Sr2FeZnO6 [Fm-3m], at 3 GPa by HSE => largest local spin magnetic moment μ_spin 2.692 Bohr magnetons
Na2CuF4 [P21/c] by GGA-PBEsol => largest local spin magnetic moment μ_spin 0.705 Bohr magnetons
CuFeBr2I2 [P1] by SCAN0 => largest local spin magnetic moment μ_spin 3.977 Bohr magnetons
KFeO6I [P312], at a pressure of 5 GPa by vdW-DF-C09 => largest local spin magnetic moment μ_spin 1.627 Bohr magnetons